PW91 predicts that Ruddlesden-Popper strontium orthotitanate in I4/mmm (+1% (110) biaxial strain) (remark: doubtful) has an electron effective mass m* of 0.62 m0.
LDA predicts that hafnium titanate in I-4m2 (+0.8% (001) biaxial strain) has a theoretical minimum direct band gap of 2.467 eV.
r²SCAN gives As₄In₅P in Cm (remark: doubtful: the gap is so narrow that the bands may be inverted) an electron effective mass m* of 0.02 m0.
r²SCAN gives HgSTe₅Zn₅ in P3m1 a bulk modulus B0 of 50 GPa.
GGA-PBE gives Ru₂Si in P-62m (external pressure of 5 GPa) a D(E) averaged from about 0.2 eV below to about 0.2 eV above EF of 0.731 states/eV per atom.
GGA-PBE predicts that Cd₄S₃Se in Cm (-4.5% biaxial strain parallel to (001), zero out-of-plane strain) has a mean in-plane stress σ∥ (positive = tensile) of -6.138 GPa.
PBE+D3(BJ) gives Al₂O₆SnZn in P-3m1 (+2% (0001) biaxial strain) an ε⊥ (normal to the (0001) plane) of -3.966 %.
PET-MAD-S 1.6 (machine-learned potential) gives Al4Sb3As in P-43m (remark: without LO-TO splitting) a highest optical phonon frequency at Γ of 348 cm^-1.